Calculated properties

Q: What does r2SCAN give for a Si vacancy near the SiO2/4H-SiC interface on the polar faces (model 3) (SiO2/4H-SiC(0001) (Si-face), interface 1, depth 0.6 Å in the 4H-SiC, coordinated by 3 C + 1 O) (remark: one site in one model; a metastable level in HSE06; includes a wider rearrangement of the stack; the same calculation in HSE06 missed its lab check)?
A: The thermodynamic charge-state transition energy (-1/-2) measured from the valence band top of 4H-SiC is 1.56 eV.